Simulation summary

Nb (100)/single-layer WSi2N4 junction by r2SCAN+rVV10 with HSE06 band edges (remark: the sheet didn't stay whole; this method failed a lab check: a barrier's change between two contacts, against spectra) -> φBn 0.806 eV, φBp 1.89 eV
Pm-3m Ti3AlN(100) on Fm-3m BaS(100) by r2SCAN+rVV10 with HSE06 band edges (remark: this method failed a lab check: a barrier's change between two metals on one substrate) -> φBn 0.0794 eV, φBp 2.99 eV
Ta (110) contact to Li2O (111) by r2SCAN+rVV10 with HSE06 band edges (remark: this method failed a lab check: a barrier's change between two metals on one substrate) -> φBn 2.66 eV, φBp 4.01 eV
TmAu (100) contact to SrBi2Ta2O9 (100) by r2SCAN+rVV10 with HSE06 band edges (remark: this method failed a lab check: a barrier's change between two metals on one substrate; 4f levels left out) -> φBn 0.468 eV, φBp 3.27 eV
Rh2P (100) contact to Sb2Se3 (100) by r2SCAN+rVV10 with HSE06 band edges (remark: this method failed a lab check: a barrier's change between two metals on one substrate) -> φBn 0.474 eV, φBp 0.867 eV
Rh (111) contact to GaAs (111)A, lattice match 2 by r2SCAN+rVV10 with HSE06 band edges (remark: this method failed a lab check: a barrier's change between two metals on one substrate) -> φBn 0.856 eV, φBp 0.449 eV [measured: Rh on GaAs: Schottky barrier for electrons 0.9 eV ((100) face, n-type, air-exposed surface, interfacial reaction likely)]
Sn (110) contact to Ba2SnO4 (001) by r2SCAN+rVV10 with HSE06 band edges (remark: this method failed a lab check: a barrier's change between two metals on one substrate) -> φBn 0.869 eV, φBp 3.55 eV
ZrMo2 (100) contact to Sb2S3 (100) by r2SCAN+rVV10 with HSE06 band edges (remark: this method failed a lab check: a barrier's change between two metals on one substrate) -> φBn 1.04 eV, φBp 0.746 eV